Computed values

DFT-PBEsol predicts that BaSrMo2O6 (space group P4/mmm) (-1.2% biaxial strain in the (001) plane) has a density of states within about 0.2 eV of the Fermi energy of 0.341 states/eV per atom, a strain energy per atom of 5.616 meV/atom and a mean biaxial stress (tension positive) of -5.791 GPa.

DFT-PBEsol predicts that a sheet of Nb2ReS6 has a density of states within about 0.2 eV of the Fermi energy of 0.393 states/eV per atom.

DFT-PBE gives rhombohedral Fe₃TeO₆ (space group R3, #146) (uniaxial [0001] strain of +0.75%) a density of states within about 0.2 eV of the Fermi energy of 0.738 states/eV per atom, a DOS spin polarization near E_F of -39.15 %, a maximum local spin moment of 3.650 μ_B, a strain energy per atom of 0.229 meV/atom and a uniaxial tensile stress (negative in compression) of 0.724 GPa.

MS2 gives PdNiTe4 (space group P2/m) (+3% biaxial strain in the (001) plane) a density of states within about 0.2 eV of the Fermi energy of 0.489 states/eV per atom.

DFT-PBE predicts that tetragonal SrNbRu₂Si₂ (space group P4mm, #99) (in the SrHfRu₂Si₂ lattice) has a density of states within about 0.2 eV of the Fermi energy of 0.759 states/eV per atom.

DFT-PBEsol predicts that cubic Laves phase YIr₂ (under biaxial strain of -1.5% in the (001) plane) has a density of states within about 0.2 eV of the Fermi energy of 0.604 states/eV per atom, a strain energy per atom of 8.001 meV/atom and a mean biaxial stress (tension positive) of -4.966 GPa.

DFT-PBE gives monoclinic MgSnGe₂Sb₄ (space group Cm, #8) (uniaxial [010] strain of +1.5%) a density of states within about 0.2 eV of the Fermi energy of 0.390 states/eV per atom and a uniaxial tensile stress (negative in compression) of 1.074 GPa.

DFT-PBE predicts that a free-standing 2D crystal of SnSeTe has a density of states within about 0.2 eV of the Fermi energy of 0.661 states/eV per atom.